First-principles data

According to HSE06 hybrid DFT, a Zr dopant on an Al site neighboring an Y dopant on an Al site in α-Al2O3 in R-3c, #167 (lowest-energy structure taken separately for each charge) (remark: the supercell may bias an open shell's anisotropy; not checked against measurements) has a lowest principal value of the elastic dipole (positive if it expands the crystal) (charge -1, Fermi level at the valence band top) of 35.4 eV, a middle principal value of the elastic dipole (positive if it expands the crystal) (charge -1, Fermi level at the valence band top) of 47.8 eV and a highest principal value of the elastic dipole (positive if it expands the crystal) (charge -1, Fermi level at the valence band top) of 57.4 eV.
According to r2SCAN meta-GGA, a Li interstitial neighboring a substitutional Au impurity in diamond cubic Si in Fd-3m, #227 (lowest-energy structure taken separately for each charge) (remark: the spin is unsure) has a lowest principal value of the elastic dipole (positive if it expands the crystal) (charge +1, Fermi level at the valence band top) of 5.6 eV, a middle principal value of the elastic dipole (positive if it expands the crystal) (charge +1, Fermi level at the valence band top) of 5.6 eV and a highest principal value of the elastic dipole (positive if it expands the crystal) (charge +1, Fermi level at the valence band top) of 6.2 eV.
According to DD-r2SCAN, a C dopant on a Si site neighboring a C dopant on an O site in alpha-quartz O2Si in P3221, #154 (lowest-energy structure taken separately for each charge) (remark: the supercell may bias an open shell's anisotropy; not checked against measurements) has a lowest principal value of the elastic dipole (positive if it expands the crystal) (charge +1, Fermi level at the valence band top) of -17.1 eV, a middle principal value of the elastic dipole (positive if it expands the crystal) (charge +1, Fermi level at the valence band top) of -3.1 eV and a highest principal value of the elastic dipole (positive if it expands the crystal) (charge +1, Fermi level at the valence band top) of 7.1 eV.
At the DD-r2SCAN level, a S dopant on a N site neighboring a Be dopant on an Al site in w-AlN (lowest-energy structure taken separately for each charge) (remark: not checked against measurements) shows a lowest principal value of the elastic dipole (positive if it expands the crystal) (charge +1, Fermi level at the valence band top) of 8.5 eV, a middle principal value of the elastic dipole (positive if it expands the crystal) (charge +1, Fermi level at the valence band top) of 11.3 eV and a highest principal value of the elastic dipole (positive if it expands the crystal) (charge +1, Fermi level at the valence band top) of 19.7 eV.